Relaxed structures from a DFT study of Ta at the Σ9 (114)[1-10] symmetric tilt grain boundary in fcc Rh

They can include metastable forms and reference structures, such as a clean host or a free molecule. Learned potentials proposed many of the starting structures, and made any amorphous part.

A bicrystal and its third vector (Rh215Ta), relaxed in r2SCAN:
216
Lattice="10.7498 0 0 5.3749 11.4019 0.0034 0 0.0074 24.5178" pbc="T T T"
Rh 3.359 2.843 0.064
Rh 6.045 2.843 0.064
Rh 8.736 2.843 0.064
Rh 11.422 2.843 0.064
Rh 6.047 10.68 0.657
Rh 8.734 10.68 0.657
Rh 11.422 10.68 0.66
Rh 14.108 10.68 0.66
Rh 3.358 6.331 1.08
Rh 6.046 6.331 1.079
Rh 8.735 6.331 1.079
Rh 11.422 6.331 1.08
Rh 2.016 1.376 1.728
Rh 4.702 1.377 1.725
Rh 7.39 1.376 1.723
Rh 10.079 1.377 1.725
Rh 2.015 4.122 2.223
Rh 4.703 4.126 2.225
Rh 7.39 4.127 2.213
Rh 10.076 4.126 2.226
Rh 6.047 8.624 2.242
Rh 8.732 8.624 2.242
Rh 11.421 8.623 2.243
Rh 14.108 8.623 2.243
Rh 6.047 11.062 3.194
Rh 8.734 11.062 3.194
Rh 11.42 11.063 3.192
Rh 14.112 11.064 3.192
Rh 4.701 6.62 3.374
Rh 7.391 6.621 3.371
Rh 10.08 6.62 3.373
Rh 12.766 6.619 3.376
Rh 3.361 2.266 3.848
Rh 6.049 2.27 3.84
Rh 8.733 2.271 3.84
Rh 11.421 2.266 3.848
Rh 4.704 9.167 4.447
Rh 10.077 9.167 4.446
Rh 12.765 9.167 4.447
Rh 7.39 9.164 4.452
Rh 6.047 4.725 4.648
Rh 8.733 4.725 4.648
Rh 3.359 4.725 4.658
Rh 11.421 4.725 4.658
Rh 2.016 0.376 5.33
Rh 4.715 0.374 5.307
Rh 7.391 0.376 5.325
Rh 10.067 0.375 5.308
Rh 6.047 7.227 5.623
Rh 8.735 7.227 5.623
Rh 11.424 7.229 5.628
Rh 14.107 7.228 5.628
Rh 2.016 2.847 6.131
Rh 4.704 2.847 6.134
Rh 7.391 2.849 6.133
Rh 10.078 2.847 6.134
Rh 6.05 9.881 6.637
Rh 8.731 9.881 6.637
Rh 11.421 9.879 6.633
Rh 14.11 9.88 6.633
Rh 4.714 5.34 6.912
Rh 7.391 5.321 6.92
Rh 10.068 5.34 6.911
Rh 12.765 5.319 6.929
Rh 0.675 0.972 7.608
Rh 3.358 0.972 7.607
Rh 6.047 0.973 7.599
Rh 8.736 0.973 7.599
Rh 4.706 7.943 7.815
Rh 7.391 7.916 7.805
Rh 10.076 7.944 7.816
Rh 12.766 7.936 7.818
Rh 3.357 3.426 8.406
Rh 6.044 3.431 8.404
Rh 8.737 3.431 8.404
Rh 11.424 3.425 8.407
Rh 7.391 10.498 8.899
Rh 10.081 10.479 8.887
Rh 12.766 10.492 8.895
Rh 15.451 10.479 8.887
Rh 3.363 6.039 9.053
Rh 6.046 6.035 9.055
Rh 8.735 6.035 9.055
Rh 11.418 6.039 9.053
Rh 4.645 1.571 10.048
Rh 10.138 1.571 10.049
Rh 6.049 8.475 10.022
Rh 8.735 8.476 10.022
Rh 11.42 8.477 10.026
Rh 14.113 8.477 10.026
Ta 2.017 1.584 10.063
Rh 7.392 1.575 10.056
Rh 4.701 4.32 10.523
Rh 7.391 4.307 10.514
Rh 10.081 4.32 10.523
Rh 12.766 4.316 10.499
Rh 6.04 10.767 11.187
Rh 8.741 10.768 11.188
Rh 11.42 10.758 11.198
Rh 14.111 10.758 11.198
Rh 3.361 6.406 11.594
Rh 6.052 6.411 11.589
Rh 8.729 6.411 11.589
Rh 11.42 6.406 11.594
Rh 3.356 2.895 12.216
Rh 6.047 2.889 12.215
Rh 8.733 2.889 12.215
Rh 11.424 2.895 12.216
Rh 4.693 8.522 12.349
Rh 10.088 8.522 12.349
Rh 12.765 8.546 12.333
Rh 7.39 8.552 12.329
Rh 2.015 0.734 12.89
Rh 4.704 0.743 12.915
Rh 7.39 0.744 12.907
Rh 10.076 0.743 12.915
Rh 12.766 5.084 13.345
Rh 4.712 5.108 13.362
Rh 7.391 5.103 13.359
Rh 10.07 5.109 13.362
Rh 6.045 10.049 13.97
Rh 8.735 10.049 13.97
Rh 11.421 10.045 13.98
Rh 14.109 10.045 13.98
Rh 2.016 2.789 14.511
Rh 4.708 2.798 14.515
Rh 7.391 2.797 14.509
Rh 10.073 2.798 14.515
Rh 6.05 7.301 14.507
Rh 8.733 7.301 14.508
Rh 11.423 7.294 14.506
Rh 14.11 7.294 14.505
Rh 2.016 0.35 15.472
Rh 4.703 0.355 15.455
Rh 7.391 0.357 15.452
Rh 10.078 0.355 15.455
Rh 3.358 4.794 15.645
Rh 6.048 4.798 15.65
Rh 8.733 4.798 15.649
Rh 11.424 4.794 15.645
Rh 4.704 9.154 16.108
Rh 7.392 9.151 16.097
Rh 10.079 9.153 16.108
Rh 12.766 9.154 16.103
Rh 11.423 2.25 16.71
Rh 3.359 2.25 16.709
Rh 6.047 2.25 16.712
Rh 8.734 2.251 16.712
Rh 4.702 6.691 16.923
Rh 7.39 6.694 16.926
Rh 10.078 6.691 16.923
Rh 12.764 6.692 16.918
Rh 6.044 11.039 17.592
Rh 8.735 11.039 17.592
Rh 11.422 11.04 17.588
Rh 14.108 11.04 17.588
Rh 2.016 4.191 17.898
Rh 4.703 4.191 17.897
Rh 7.391 4.191 17.9
Rh 10.078 4.191 17.897
Rh 6.047 8.567 18.391
Rh 8.734 8.567 18.391
Rh 11.422 8.568 18.392
Rh 14.109 8.568 18.392
Rh 2.015 1.539 18.893
Rh 4.703 1.539 18.895
Rh 7.39 1.541 18.891
Rh 10.077 1.539 18.894
Rh 3.359 6.096 19.194
Rh 6.047 6.096 19.196
Rh 8.735 6.096 19.196
Rh 11.422 6.096 19.194
Rh 7.391 10.442 19.863
Rh 10.079 10.443 19.86
Rh 12.766 10.444 19.862
Rh 15.453 10.443 19.86
Rh 3.359 3.478 20.078
Rh 6.046 3.478 20.079
Rh 8.735 3.478 20.079
Rh 11.422 3.478 20.078
Rh 4.702 7.985 20.674
Rh 7.389 7.984 20.674
Rh 10.077 7.985 20.674
Rh 12.764 7.984 20.672
Rh 0.671 0.934 21.146
Rh 3.359 0.933 21.146
Rh 6.047 0.932 21.147
Rh 8.733 0.932 21.147
Rh 4.702 5.377 21.326
Rh 7.39 5.376 21.326
Rh 10.077 5.377 21.325
Rh 12.765 5.377 21.324
Rh 2.015 2.938 22.28
Rh 4.703 2.937 22.279
Rh 7.39 2.937 22.28
Rh 10.077 2.937 22.28
Rh 6.046 9.841 22.294
Rh 8.733 9.841 22.294
Rh 11.421 9.839 22.296
Rh 14.108 9.838 22.296
Rh 3.359 7.093 22.793
Rh 6.046 7.093 22.793
Rh 8.735 7.093 22.793
Rh 11.422 7.093 22.793
Rh 2.016 0.643 23.438
Rh 4.702 0.644 23.44
Rh 7.39 0.643 23.44
Rh 10.079 0.644 23.44
Rh 4.702 4.994 23.862
Rh 7.39 4.994 23.862
Rh 10.079 4.994 23.862
Rh 12.766 4.995 23.862
Rh 4.703 8.558 24.457
Rh 7.39 8.558 24.456
Rh 10.078 8.558 24.457
Rh 12.766 8.56 24.456

A bicrystal and its third vector (Rh53Ta), relaxed in r2SCAN:
54
Lattice="2.6874 0 0 0 11.4019 0.0122 0.0001 0.0262 24.5594" pbc="T T T"
Rh 0.672 2.848 0.059
Rh 0.672 10.686 0.657
Rh 0.672 6.335 1.077
Rh 2.016 1.384 1.721
Rh 2.016 4.129 2.211
Rh 0.673 8.627 2.241
Rh 0.672 11.067 3.187
Rh 2.016 6.623 3.37
Rh 0.672 2.27 3.849
Rh 2.016 9.171 4.454
Rh 0.672 4.724 4.647
Rh 2.016 0.369 5.301
Rh 0.673 7.236 5.617
Rh 2.016 2.844 6.151
Rh 0.673 9.888 6.65
Rh 2.016 5.348 6.9
Rh 0.672 0.972 7.618
Rh 2.016 7.926 7.818
Rh 0.672 3.41 8.412
Rh 2.016 10.499 8.912
Rh 0.673 6.033 9.043
Rh 0.672 8.474 10.046
Ta 2.016 1.586 10.135
Rh 2.016 4.314 10.492
Rh 0.672 10.758 11.21
Rh 0.673 6.385 11.589
Rh 0.672 2.954 12.257
Rh 2.016 8.484 12.396
Rh 2.016 0.769 12.887
Rh 2.016 5.166 13.405
Rh 0.672 10.097 13.969
Rh 2.016 2.83 14.549
Rh 0.672 7.347 14.585
Rh 2.016 0.389 15.498
Rh 0.672 4.825 15.689
Rh 2.016 9.199 16.125
Rh 0.672 2.283 16.742
Rh 2.016 6.729 16.956
Rh 0.672 11.081 17.625
Rh 2.016 4.225 17.94
Rh 0.672 8.606 18.421
Rh 2.016 1.583 18.93
Rh 0.673 6.134 19.232
Rh 2.016 10.482 19.888
Rh 0.672 3.519 20.12
Rh 2.016 8.023 20.702
Rh 0.672 0.97 21.182
Rh 2.016 5.419 21.364
Rh 2.016 2.977 22.318
Rh 0.672 9.88 22.331
Rh 0.672 7.14 22.827
Rh 2.016 0.681 23.474
Rh 2.016 5.038 23.898
Rh 2.016 8.602 24.496
